{"compound": "adlayer of atomic Sc on Sc/Si-terminated ScSi(010) (axes c < a < b)", "system": "A = 1.16 nm²", "method": "RPBE//rev-vdW-DF2", "remark": "not checked against measurements; lies above a mixture of thinner and denser layers in rev-vdW-DF2", "E_f per adsorbate at 3.4 nm⁻² (average, referenced to bulk Sc) [eV]": 0.66, "E_f per adsorbate at 8.6 nm⁻² (average, referenced to bulk Sc) [eV]": 0.25}
{"compound": "an adlayer of CH3O on Al-terminated Al3Ti(110)", "system": "1.4 nm² cell", "method": "RPBE//rev-vdW-DF2", "remark": "not checked against measurements; the surface itself rearranges; at best metastable in rev-vdW-DF2; may be far too high, as forms that rebuild the surface were set aside", "integral formation energy per adsorbate at 13.6 nm⁻² coverage, vs. CH4(g), H2O(g) and H2(g) [eV]": 1.44}
{"compound": "NH2(ads) layer on C49-TiSi2(021) (Si-term., a < c < b)", "system": "A = 1.36 nm²", "method": "rev-vdW-DF2", "remark": "not checked against measurements", "adlayer formation energy per adsorbate at 0.7/nm², with gaseous NH3 and H2 as reference states [eV]": -1.39, "adlayer formation energy per adsorbate at 3.7/nm², with gaseous NH3 and H2 as reference states [eV]": -1.05, "adlayer formation energy per adsorbate at 5.2/nm², with gaseous NH3 and H2 as reference states [eV]": -0.88, "adlayer formation energy per adsorbate at 7.4/nm², with gaseous NH3 and H2 as reference states [eV]": -0.73}
{"compound": "atomic C adlayer on Si-terminated TiSi(210) (b < c < a)", "system": "A = 0.97 nm²", "method": "rev-vdW-DF2", "remark": "not checked against measurements; the surface itself rearranges", "adlayer formation energy per adsorbate at 4.1/nm², with gaseous CH4 and H2 as reference states [eV]": 1.93, "adlayer formation energy per adsorbate at 6.2/nm², with gaseous CH4 and H2 as reference states [eV]": 1.96, "adlayer formation energy per adsorbate at 8.2/nm², with gaseous CH4 and H2 as reference states [eV]": 2.00}
{"compound": "adlayer of hfac on Ru(0001)", "system": "1.59 nm² cell, hfac: hexafluoroacetylacetonate", "method": "r2SCAN+rVV10//rev-vdW-DF2", "remark": "not checked against measurements", "mean energy of formation per adspecies at a surface density of 0.6 nm⁻², relative to H2O, CH4, HF and H2 gases [eV]": 7.88, "mean energy of formation per adspecies at a surface density of 1.3 nm⁻², relative to H2O, CH4, HF and H2 gases [eV]": 7.88, "mean energy of formation per adspecies at a surface density of 1.9 nm⁻², relative to H2O, CH4, HF and H2 gases [eV]": 7.92, "mean energy of formation per adspecies at a surface density of 2.5 nm⁻², relative to H2O, CH4, HF and H2 gases [eV]": 8.39, "mean energy of formation per adspecies at a surface density of 3.1 nm⁻², relative to H2O, CH4, HF and H2 gases [eV]": 8.82}
{"compound": "NH adsorbed on Al/Ni-terminated NiAl(110)", "system": "A = 0.94 nm²", "method": "rev-vdW-DF2", "remark": "not checked against measurements; lies above a mixture of thinner and denser layers in rev-vdW-DF2", "adlayer formation energy per adsorbate at 4.3/nm², with gaseous NH3 and H2 as reference states [eV]": -0.40}
{"compound": "an adlayer of atomic Cl on Co/Si-terminated CoSi2(110)", "system": "1.21 nm² cell", "method": "rev-vdW-DF2", "remark": "not checked against measurements", "adsorbate formation energy averaged over the layer, 10.7 nm⁻², with the chemical potential set by Cl2(g) [eV]": -1.68, "adsorbate formation energy averaged over the layer, 13.2 nm⁻², with the chemical potential set by Cl2(g) [eV]": -1.27}
{"compound": "SiCl/Ir(111)", "system": "A = 1.03 nm²", "method": "r2SCAN+rVV10//rev-vdW-DF2", "remark": "at best metastable in rev-vdW-DF2", "integral formation energy per adsorbate at 10.7 nm⁻² coverage, vs. SiH4(g), HCl(g) and H2(g) [eV]": -2.37}
{"compound": "adsorbed SiF on the Si-terminated (112) surface of tetragonal WSi2", "system": "A = 1.24 nm²", "method": "optB88-vdW//rev-vdW-DF2", "remark": "not checked against measurements", "integral formation energy per adsorbate at 0.8 nm⁻² coverage, vs. HF(g), SiH4(g) and H2(g) [eV]": -1.26, "integral formation energy per adsorbate at 9.6 nm⁻² coverage, vs. HF(g), SiH4(g) and H2(g) [eV]": -1.34, "integral formation energy per adsorbate at 10.5 nm⁻² coverage, vs. HF(g), SiH4(g) and H2(g) [eV]": -1.25}
{"compound": "an adlayer of NH on Mo/Si-terminated tetragonal MoSi2(110)", "system": "1.25 nm² cell", "method": "RPBE//rev-vdW-DF2", "remark": "not checked against measurements; the surface itself rearranges; at best metastable in rev-vdW-DF2; may be far too high, as forms that rebuild the surface were set aside", "adlayer formation energy per adsorbate at 13.6/nm², with gaseous NH3 and H2 as reference states [eV]": 0.59, "adlayer formation energy per adsorbate at 15.2/nm², with gaseous NH3 and H2 as reference states [eV]": 0.86}
{"compound": "adlayer of iPr-amd on Co/Si-terminated CoSi(100)", "system": "1.56 nm² cell, iPr-amd: N,N'-diisopropylacetamidinate", "method": "RPBE//rev-vdW-DF2", "remark": "not checked against measurements", "integral formation energy per adsorbate at 0.6 nm⁻² coverage, vs. CH4(g), NH3(g) and H2(g) [eV]": 7.95, "integral formation energy per adsorbate at 1.3 nm⁻² coverage, vs. CH4(g), NH3(g) and H2(g) [eV]": 8.08, "integral formation energy per adsorbate at 1.9 nm⁻² coverage, vs. CH4(g), NH3(g) and H2(g) [eV]": 8.89}
{"compound": "I adlayer on the W(110) surface", "system": "A = 1.14 nm²", "method": "optB88-vdW//rev-vdW-DF2", "adsorbate formation energy averaged over the layer, 0.9 nm⁻², with the chemical potential set by I2(g) [eV]": -2.46, "adsorbate formation energy averaged over the layer, 1.8 nm⁻², with the chemical potential set by I2(g) [eV]": -2.47, "adsorbate formation energy averaged over the layer, 2.6 nm⁻², with the chemical potential set by I2(g) [eV]": -2.47, "adsorbate formation energy averaged over the layer, 3.5 nm⁻², with the chemical potential set by I2(g) [eV]": -2.49, "adsorbate formation energy averaged over the layer, 4.4 nm⁻², with the chemical potential set by I2(g) [eV]": -2.42, "adsorbate formation energy averaged over the layer, 5.3 nm⁻², with the chemical potential set by I2(g) [eV]": -2.36}